Computed values

* orthorhombic Ga₃In₂As₄Sb (space group #44): r2SCAN lowest q = 0 optical phonon frequency ν_opt (minus sign if imaginary) 39.04 cm⁻¹
* tetragonal CaAgCuSi₂ (space group #119): PBEsol lowest q = 0 optical phonon frequency ν_opt (minus sign if imaginary) 105.8 cm⁻¹
* orthorhombic Fr₂Mn₂BrCl₅ (space group #38): HSE06 (remark: not the ground state) lowest q = 0 optical phonon frequency ν_opt (minus sign if imaginary) 20.04 cm⁻¹
* cubic Hf₃ZrCN₃ (space group #221), (110)-plane biaxial strain: +0.8%: r2SCAN lowest q = 0 optical phonon frequency ν_opt (minus sign if imaginary) 146.9 cm⁻¹